At the r2SCAN-D4//ωB97X-D3(BJ) level, the gas-phase oxidative addition Rh(EtCp) + Cl2 → Rh(EtCp)Cl2 (remark: the same calculation in ωB97M-V missed its lab check on transition metals' reaction enthalpies) shows a ΔH$_{rxn}$ at 298 K of -506.0 kJ/mol.
According to ωB97M-V//ωB97X-D3(BJ), the protolytic elimination of CH$_4$ from Pt(CH$_3$O)(CH$_3$)(CO)$_2$ + CH$_3$OH to form Pt(CH$_3$O)$_2$(CO)$_2$ in the gas phase (remark: this method missed its lab check on transition metals' reaction enthalpies) has a ΔH$_{rxn}$ at 298 K of 6.0 kJ/mol, a Gibbs free energy of reaction at 100 °C and 1 bar of 17.8 kJ/mol, a Gibbs free energy of reaction at 200 °C and 1 bar of 21.1 kJ/mol, a Gibbs free energy of reaction at 300 °C and 1 bar of 24.6 kJ/mol and a Gibbs free energy of reaction at 400 °C and 1 bar of 28.1 kJ/mol.
At the CCSD(T)//ωB97X-D3(BJ) level, the bimolecular gas-phase addition step HI + VOCl$_3$ → V(OH)Cl$_3$I (remark: not checked against measurements) shows a ΔH$_{rxn}$ at 298 K of 78.9 kJ/mol.
According to ωB97M-V//ωB97X-D3(BJ), the ligand redistribution HfHCl$_3$(g) + SiH$_4$(g) → HfH$_2$Cl$_2$(g) + SiH$_3$Cl(g) (remark: not checked against measurements) has a ΔH$_{rxn}$ at 298 K of 121.2 kJ/mol, a Gibbs free energy of reaction at 100 °C and 1 bar of 113.8 kJ/mol, a Gibbs free energy of reaction at 200 °C and 1 bar of 111.4 kJ/mol, a Gibbs free energy of reaction at 300 °C and 1 bar of 108.9 kJ/mol and a Gibbs free energy of reaction at 400 °C and 1 bar of 106.2 kJ/mol.
At the PW6B95-D3(BJ)//ωB97X-D3(BJ) level, the bimolecular gas-phase abstraction step F + Ga(C$_2$H$_5$)$_3$ → Ga(C$_2$H$_4$)(C$_2$H$_5$)$_2$ + HF shows a ΔH$_{rxn}$ at 298 K of -196.5 kJ/mol.
At the PW6B95-D3(BJ)//ωB97X-D3(BJ) level, the gas-phase reaction Rh(C$_2$H$_4$)(acac) + CH$_4$ → RhH(C$_2$H$_4$)(acac)(CH$_3$) (acac: acetylacetonate) (remark: the same calculation in ωB97M-V missed its lab check on transition metals' reaction enthalpies) shows a ΔH$_{rxn}$ at 298 K of 1.8 kJ/mol.
According to PBE0-D3(BJ)//ωB97X-D3(BJ), the oxidative addition Mo(CO)₅(g) + H₂S(g) → MoH(SH)(CO)₅(g) (remark: the same calculation in ωB97M-V missed its lab check on transition metals' reaction enthalpies; the path may end in a higher isomer of the product) has a ΔH$_{rxn}$ at 298 K of -36.3 kJ/mol.
At the PW6B95-D3(BJ)//ωB97X-D3(BJ) level, the gas-phase protolysis SiHF3 + H2 → SiH2F2 + HF shows a ΔH$_{rxn}$ at 298 K of 148.1 kJ/mol.
At the ωB97M-V//ωB97X-D3(BJ) level, the gas-phase protolysis Pt(CH3)3Cp + HCl → Pt(CH3)3Cl + CpH (remark: this method missed its lab check on transition metals' reaction enthalpies) shows a ΔH$_{rxn}$ at 298 K of 47.8 kJ/mol, a Gibbs free energy of reaction at 100 °C and 1 bar of 33.2 kJ/mol, a Gibbs free energy of reaction at 200 °C and 1 bar of 29.5 kJ/mol, a Gibbs free energy of reaction at 300 °C and 1 bar of 26.1 kJ/mol and a Gibbs free energy of reaction at 400 °C and 1 bar of 22.8 kJ/mol.
According to r2SCAN-D4//ωB97X-D3(BJ), the gas-phase reaction Ru(chd)(CO)2 + Si(OH)(NH2)3 → RuH(OSi(NH2)3)(chd)(CO)2 (second reactant: a molecular model of a silanol on nitride; surface modeled: silicon nitride; chd: 1,3-cyclohexadiene) (remark: not checked against measurements; the new group bends back onto the metal, which a surface may not allow) has a ΔH$_{rxn}$ at 298 K of -69.4 kJ/mol.
According to PW6B95-D3(BJ)//ωB97X-D3(BJ), the protolytic elimination of HCl from Ta(OH)$_3$Cl$_2$ + H$_2$O to form Ta(OH)$_4$Cl in the gas phase (remark: the same calculation in ωB97M-V missed its lab check on transition metals' reaction enthalpies) has a ΔH$_{rxn}$ at 298 K of 12.9 kJ/mol.
According to r2SCAN-D4//ωB97X-D3(BJ), gas-phase abstraction from Ga(CH$_3$)$_3$ by CF$_3$ to form Ga(CH$_2$)(CH$_3$)$_2$ and CHF$_3$ has a ΔH$_{rxn}$ at 298 K of -22.8 kJ/mol.
According to ωB97M-V//ωB97X-D3(BJ), the vapor-phase oxidative addition (OA) step RuH$_2$(PF$_3$)$_3$ + HI → RuH$_3$I(PF$_3$)$_3$ (remark: this method missed its lab check on transition metals' reaction enthalpies; a species has a lower, rearranged form) has a ΔH$_{rxn}$ at 298 K of -95.3 kJ/mol, a Gibbs free energy of reaction at 100 °C and 1 bar of -31.5 kJ/mol, a Gibbs free energy of reaction at 200 °C and 1 bar of -13.8 kJ/mol, a Gibbs free energy of reaction at 300 °C and 1 bar of 4.0 kJ/mol and a Gibbs free energy of reaction at 400 °C and 1 bar of 21.7 kJ/mol.
According to r2SCAN-D4//ωB97X-D3(BJ), the gas-phase ligand exchange Mo(CH2CHCH2)Cp(CO)2 + Al(C2H5)3 → Mo(C2H5)Cp(CO)2 + Al(CH2CHCH2)(C2H5)2 (remark: not checked against measurements) has a ΔH$_{rxn}$ at 298 K of 79.4 kJ/mol.
According to ωB97M-V//ωB97X-D3(BJ), the vapor-phase oxidative addition (OA) step CuI + CH$_3$CH$_2$I → Cu(C$_2$H$_5$)I$_2$ (remark: this method missed its lab check on transition metals' reaction enthalpies; a species has a lower, rearranged form; the path may end in a higher isomer of the product; a species is a high-lying triplet, not what would really form) has a ΔH$_{rxn}$ at 298 K of 61.0 kJ/mol, a Gibbs free energy of reaction at 100 °C and 1 bar of 101.4 kJ/mol, a Gibbs free energy of reaction at 200 °C and 1 bar of 113.7 kJ/mol, a Gibbs free energy of reaction at 300 °C and 1 bar of 125.9 kJ/mol and a Gibbs free energy of reaction at 400 °C and 1 bar of 138.1 kJ/mol.
At the PW6B95-D3(BJ)//ωB97X-D3(BJ) level, the gas-phase oxidative addition Cu(hfac) + SiH2Cl2 → CuH(SiHCl2)(hfac) (hfac: hexafluoroacetylacetonate) (remark: the same calculation in ωB97M-V missed its lab check on transition metals' reaction enthalpies; a species has a lower, rearranged form; a species is a high-lying triplet, not what would really form) shows a ΔH$_{rxn}$ at 298 K of 188.5 kJ/mol.